First-principles data

NO adsorbed on bare Ru(0001), coverage 0.99 per nm², intact | RPBE | shortest N(adsorbate)-Ru(surface) bond length 2.06 Å